Calculated properties

Calculations on antifluorite sodium oxide ([111] axis strained uniaxially by +1.2%) with DFT (LDA) (remark: without LO-TO splitting) yield a highest zone-center phonon frequency of 309 cm⁻¹.
With WC, we obtain for CoPd [P4/mmm] a density of states within about 0.2 eV of the Fermi level of 1.214 states/eV per atom, a spin polarisation near the Fermi level of -76.30 % and a largest spin moment on one atom of 1.906 μB. When CoPd (phase not stated) is measured, the ordered moment is 2 μB (for Co, neutron diffraction).
Calculations on Pt₃NiSi₄ [Pm] with SCAN (remark: doubtful: it includes the strain energy of another functional's geometry) yield a formation energy of -0.75 eV per atom.
Calculations on CuPt-ordered In₀.₅Ga₀.₅Sb with DFT-PBE yield a volume of 33.3 Å³ per atom.
Calculations on B₄AsPN₂ [P4̄2m] with vdW-DF-cx yield a volume of 9.2 Å³ per atom.
With DFT-PBEsol, we obtain for In2PAs [P-4m2] (+0.75% uniaxial strain along [001]) a volume of 26.8 Å³ per atom.
Calculations on SnGe3Se3Te [Pm] with GLLB-SC (remark: doubtful) yield a mean electron effective mass of 0.42 electron masses.
With HSEsol, we obtain for ZnPtF6 [R-3] a calculated band gap of 4.06 eV.
With DFT-PBE, we obtain for Sb (antimony) [I4₁/amd] a density of states within about 0.2 eV of the Fermi level of 0.543 states/eV per atom and a mean Fermi velocity of 13.63 10⁵ m/s.
Calculations on HfZrO4 [P21] with WC yield a calculated band gap of 3.64 eV.
Calculations on Sb2GaP2As [Cm] (on the lattice of In2GaP2As) with AM05 yield a density of states within about 0.4 eV of the Fermi level of 0.361 states/eV per atom.
Calculations on Hf₂SnSiO₈ [I4̄m2] with DFT (LDA) yield a shear modulus (Hill average) of 71.53 GPa, a Young's modulus (Hill average) of 194.2 GPa, an elastic constant C11 of 359.6 GPa, an elastic constant C12 of 128.2 GPa and an elastic constant C13 of 153.4 GPa.